First-principles data

compound  symmetry  case  functional  result  experiment
MgS  -  (001) film, about 10 Å thick, with Ca for the outermost Mg  HSE06@PBE  ionisation energy 5.26 eV  -
cubic GeNiSi(1 1 0) slab  F-43m  7.8-Å-thick slab  LDA  work function φ 4.91 eV  -
Li8SeS3  Pm-3m  neutral S vacancy, 48-atom cell  HSE06@PBE  calculated max. energy gap near E_F 2.264 eV; calculated electronic gap between occupied and empty levels 1.641 eV  -
monoclinic InNbO₄(0 0 1) slab  P2/c  10.4-Å-thick slab  PBE  surface energy σ 1.07 J/m²  -
trigonal MgGeN₂(11-20) slab  P3m1  12.8-Å-thick slab  PBE0@PBE  electron affinity χ 3.34 eV  -
trigonal InGaSbAs  P3m1  -  MACE-MPA-0 (machine-learned potential)  cell volume per atom 30.2 A^3/atom  -
orthorhombic BN  Fmm2  -  GLLB-SC  m_h* (harmonic average over directions) 1.010 m_e  -
beta-Si₃N₄(0001) slab  -  4.4-Å-thick slab  non-SCC DFTB (tight binding)  surface energy σ 1.64 J/m²  Si3N4 (phase not stated): mean surface energy = 1.8 J/m² (clean powder surface)
GeSi7  R3  -  r²SCAN+rVV10  electronic density of states near the Fermi level (within about 0.4 eV) 0.085 states/eV per atom  -
gamma-TiCu(0 0 1) slab  -  17.5-Å-thick slab  rev-vdW-DF2  electronic density of states near the Fermi level (within about 0.2 eV) 0.953 states/eV per atom  -
hexagonal TaSiC₂  P6₃mc  -  MACE-MPA-0 (machine-learned potential)  bulk modulus B_0 163 GPa  -
rhombohedral NaNCO(11-20) slab  R3m  6.9-Å-thick slab  r²SCAN+rVV10  electron affinity χ 1.37 eV  -